DFT results

crystal, system, method, remark, result
F-43m InAs host with tin incorporated at 3.12% of the arsenic lattice positions (5.6×10²⁰ cm⁻³), "periodic array of neutral dopants, at the undoped r2SCAN+rVV10 lattice, no spin-orbit coupling", DFT-r2SCAN, not checked against measurements, number of free holes per dopant 1
F-43m ZnSe host with lithium incorporated at 1.56% of the zinc lattice positions (3.4×10²⁰ cm⁻³), "periodic array of neutral dopants, at the undoped r2SCAN lattice, no spin-orbit coupling", TASK on r2SCAN geometries, not checked against measurements, number of free holes per dopant 1
GaP (F-43m) with Cd on 3.12% of the Ga sites (7.7×10²⁰ cm⁻³), "periodic array of neutral dopants, at the undoped r2SCAN lattice, no spin-orbit coupling", LAK on r2SCAN geometries, not checked against measurements, number of free holes per dopant 1
F-43m ZnSe host with nitrogen incorporated at 3.12% of the selenium lattice positions (6.9×10²⁰ cm⁻³), "periodic array of neutral dopants, at the undoped r2SCAN lattice, no spin-orbit coupling", DFT-r2SCAN, not checked against measurements, number of free holes per dopant 1
"AlAs:Cd (F-43m, [Cd] = 1.4×10²¹ cm⁻³, 6.25% of the Al sublattice)", "periodic array of neutral dopants, at the undoped r2SCAN lattice, no spin-orbit coupling", HSE06 on r2SCAN geometries, not checked against measurements, number of free holes per dopant 1; computed band gap of the undoped host 2.085 eV